{"compound": "Ni7Mo", "space_group": "P-6m2", "method": "r2SCAN", "closest Ni–Ni contact distance [Å]": 2.46, "NN Mo–Ni separation [Å]": 2.50}
{"compound": "Zn2CuTeO6", "space_group": "P21/c", "method": "r²SCAN+U", "NN Cu–O separation [Å]": 1.87, "NN Te–O separation [Å]": 1.91, "NN Zn–O separation [Å]": 2.01}
{"compound": "VS4I", "space_group": "P-1", "method": "r²SCAN+rVV10", "closest S–S contact distance [Å]": 2.04, "NN V–S separation [Å]": 2.39, "closest I–I contact distance [Å]": 3.07}
{"compound": "Nb5GaP2", "space_group": "I4/mcm", "method": "r2SCAN", "NN Nb–P separation [Å]": 2.54, "NN Nb–Ga separation [Å]": 2.78}
{"compound": "Y2NiPt3Ge4", "space_group": "P-4m2", "method": "r2SCAN", "NN Pt–Ge separation [Å]": 2.44, "NN Ni–Ge separation [Å]": 2.46, "NN Y–Ge separation [Å]": 3.16}
{"compound": "Al8Pd4La", "space_group": "I4/mmm", "method": "r2SCAN", "NN Pd–Al separation [Å]": 2.62, "closest Al–Al contact distance [Å]": 2.67, "NN La–Al separation [Å]": 3.12}
{"compound": "Am2RbF8", "space_group": "C2/m", "method": "r2SCAN", "NN Am–F separation [Å]": 2.28, "NN Rb–F separation [Å]": 2.86}
{"compound": "Ru5MnSc2B2", "space_group": "P4/mbm", "method": "r2SCAN", "NN Ru–B separation [Å]": 2.18, "NN Mn–Ru separation [Å]": 2.58, "NN Sc–B separation [Å]": 2.64}
{"compound": "PuNiF6", "space_group": "R-3", "method": "r²SCAN+U", "NN Ni–F separation [Å]": 2.00, "NN Pu–F separation [Å]": 2.17}
{"compound": "Ni2CuZn", "space_group": "I4/mmm", "method": "r2SCAN", "NN Ni–Cu separation [Å]": 2.48, "NN Ni–Zn separation [Å]": 2.48}
{"compound": "ZnRh3V2", "space_group": "P4/mmm", "method": "r2SCAN", "NN V–Rh separation [Å]": 2.56, "NN Rh–Zn separation [Å]": 2.64}
{"compound": "GaInSr2O5", "space_group": "Cmc21", "method": "r2SCAN", "NN Ga–O separation [Å]": 1.84, "NN In–O separation [Å]": 2.17, "NN Sr–O separation [Å]": 2.49}
{"compound": "PdRh3Si2", "space_group": "Pmc21", "method": "r2SCAN", "NN Rh–Si separation [Å]": 2.33, "NN Pd–Si separation [Å]": 2.48}
{"compound": "Sn3Pd", "space_group": "Cmcm", "method": "r2SCAN", "NN Pd–Sn separation [Å]": 2.85}
{"compound": "Ag2Mg5Sc4", "space_group": "P2/m", "method": "r2SCAN", "NN Mg–Ag separation [Å]": 2.84, "NN Sc–Ag separation [Å]": 2.90, "closest Mg–Mg contact distance [Å]": 2.91}
{"compound": "Ti2HfSi2", "space_group": "P4/mbm", "method": "r2SCAN", "closest Si–Si contact distance [Å]": 2.41, "NN Ti–Si separation [Å]": 2.61, "NN Hf–Si separation [Å]": 2.72}
{"compound": "Mn3Zn2O8", "space_group": "Pmn21", "method": "r²SCAN+U", "NN Mn–O separation [Å]": 1.85, "NN Zn–O separation [Å]": 1.93}
{"compound": "TaU2S6", "space_group": "P21/c", "method": "r2SCAN", "NN Ta–S separation [Å]": 2.43, "NN U–S separation [Å]": 2.70}
{"compound": "Fe2OF3", "space_group": "Amm2", "method": "r²SCAN+U", "NN Fe–O separation [Å]": 1.90, "NN Fe–F separation [Å]": 1.98}
{"compound": "SnNiCu2", "space_group": "P4/mmm", "method": "r2SCAN", "closest Cu–Cu contact distance [Å]": 2.62, "NN Ni–Sn separation [Å]": 2.62}
{"compound": "CrMnFeSb", "space_group": "F-43m", "method": "r2SCAN", "NN Cr–Mn separation [Å]": 2.67, "NN Cr–Sb separation [Å]": 2.67, "NN Mn–Fe separation [Å]": 2.67}
{"compound": "CuNi2W", "space_group": "P4/mmm", "method": "r2SCAN", "NN Ni–Cu separation [Å]": 2.48, "NN W–Ni separation [Å]": 2.60}
{"compound": "Be3LaP3", "space_group": "Pnma", "method": "r2SCAN", "NN Be–P separation [Å]": 2.17, "NN La–P separation [Å]": 2.97}
{"compound": "Rb12PuO7", "space_group": "R-3", "method": "r²SCAN+rVV10", "NN Pu–O separation [Å]": 2.09, "NN Rb–O separation [Å]": 2.70}